Calculated properties

CuNi₄La₂Ge₃ (P4̄m2, tetragonal), (102) slab, spin polarization neglected by r²SCAN → γ_surf 1.35 J/m^2
ScAgBa₂O₄ (P4/mmm, tetragonal), (102) slab by r²SCAN → γ_surf 0.93 J/m^2
GaCo₂Fe₈ (C2/m, monoclinic), (201̄) slab by r²SCAN → γ_surf 2.34 J/m^2
Ti₂LuNaO₆ (Pmn2₁, orthorhombic), (010) slab by r²SCAN → γ_surf 1.04 J/m^2
TlCa₃N (Pm3̄m, cubic), (100) slab by r²SCAN → γ_surf 0.67 J/m^2
BaLi₂SiS₄ (I4̄2m, tetragonal), (001) slab by r²SCAN → γ_surf 0.59 J/m^2
InPdMg (F4̄3m, cubic), (111) slab by r²SCAN+rVV10 → γ_surf 0.99 J/m^2
CdZnSn2As4 (I-4), (101) surface by r²SCAN+rVV10 → γ_surf 0.78 J/m^2
Ir₆Y₁₇LaO₃₆ (P1, triclinic), (210) slab by r²SCAN (remark: may be polar) → γ_surf 1.51 J/m^2
BeRbPO₄ (Pna2₁, orthorhombic), (011) slab by r²SCAN → γ_surf 0.65 J/m^2
Pt₄Ta₁₁ (P4₂/mnm, tetragonal), (221) slab by r²SCAN → γ_surf 2.88 J/m^2
Bi₄Au₂Rb (P4₂/mnm, tetragonal), (310) slab by r²SCAN+rVV10 (remark: perhaps lowered by a distortion) → γ_surf 0.48 J/m^2
InScTe₂ (R3̄m, rhombohedral), (101̄7) slab by r²SCAN+rVV10 → γ_surf 0.40 J/m^2
Ga₂Ba₃N₄ (Pnna, orthorhombic), (101) slab by r²SCAN → γ_surf 0.83 J/m^2
CuHf₂As (P2₁/m, monoclinic), (101̄) slab by r²SCAN → γ_surf 1.44 J/m^2
Co₅Fe₄Ge (C2/m, monoclinic), (201) slab by r²SCAN → γ_surf 2.46 J/m^2